Simulation summary

Calculations on LaAgZn2 (R3m, #160) with DFT (PBEsol) yield a bulk resistivity at room temperature of 57.9 μΩ cm.

Calculations on MoRh (P-6m2, #187) with DFT (r2SCAN) yield a bulk resistivity at room temperature of 13.8 μΩ cm.

Calculations on ordered ScTe0.5Se0.5 (P-6m2, #187) with DFT (PBEsol) yield a bulk resistivity at room temperature of 45.7 μΩ cm.

Calculations on NiZnAl4 (I41/amd, #141) with DFT (r2SCAN) yield a bulk resistivity at room temperature of 6.5 μΩ cm.

Calculations on Ti3Ir2NiZnAl2 (Amm2) with DFT (PBEsol) (remark: doubtful) yield a bulk resistivity at room temperature of 135.3 μΩ cm.

With DFT (r2SCAN), we obtain for TiZrGe (Ima2, #46) (same cell size and shape as TiNbGe) a bulk resistivity at room temperature of 21.7 μΩ cm.

Calculations on TaCo2Cu (P4/mmm, #123) with DFT (r2SCAN) yield a bulk resistivity at room temperature of 9.9 μΩ cm.

With DFT (r2SCAN), we obtain for CaYPd4In2 (P-6m2) a bulk resistivity at room temperature of 13.5 μΩ cm.